{"compound": "CoAg₂I₄", "space_group": "P-42m", "system": "moments aligned in the same direction", "method": "sX-LDA", "largest spin moment on one atom [μB]": 2.818}
{"compound": "CmS₂", "space_group": "P2₁/m", "system": "uniaxial strain ε = -0.8% along [001]", "method": "HSE06", "largest spin moment on one atom [μB]": 6.768}
{"compound": "MgNi2O4", "space_group": "Cmcm", "system": "on the lattice of MgTi2O4", "method": "HSE06", "largest spin moment on one atom [μB]": 1.226}
{"compound": "CuLaF₆", "space_group": "R-3m", "method": "LDA+U", "largest spin moment on one atom [μB]": 1.148}
{"compound": "SnMnTl₄F₁₂", "space_group": "R-3m", "system": "at a pressure of 2 GPa", "method": "HSE06", "largest spin moment on one atom [μB]": 2.868}
{"compound": "IrTaBaO₆", "space_group": "P312", "method": "LDA", "largest spin moment on one atom [μB]": 1.027}
{"compound": "Ca2IrAlO6", "space_group": "C2/m", "method": "HSEsol", "largest spin moment on one atom [μB]": 1.197}
{"compound": "HfVS₄", "space_group": "I-4", "system": "AFM stacking of FM (001) layers", "method": "PBEsol", "largest spin moment on one atom [μB]": 0.805, "energy relative to the ferromagnetic start [meV per V atom]": 9.35}